Compound  Symmetry  System  Method  Result
Sc2FeRuIn2  Amm2  -  HSE06  a-axis lattice constant 4.666 Å; b-axis length 4.664 Å; lattice parameter c 9.753 Å; ρ_calc 7.455 g cm⁻³; mean nearest-neighbour distance 2.731 Å; minimum distance from Ru to its nearest neighbors 2.694 Å
Cu2CdSnSeTe3  Cm  -3% axial strain in the [010] direction  r2SCAN  calculated energy band gap 0.00 eV